First-principles data

Within GGA-PBEsol, NaGdSe2 (space group R-3m, #166) (-0.8% isotropic strain within the (0001) plane) is found to have a length of lattice vector a of 4.099 angstrom, a length of lattice vector c of 20.75 angstrom, a D_calc of 5.580 g/cm³, an average nearest-neighbor distance of 2.897 angstrom, a shortest Na–neighbor distance in the first coordination shell of 3.004 angstrom and a d_max from Na to its first coordination shell of 3.004 angstrom. Experimentally, unstrained NaGdSe2 (α-NaFeO2 type, R-3m) has a = 4.166, c = 20.82 Å (hexagonal axes).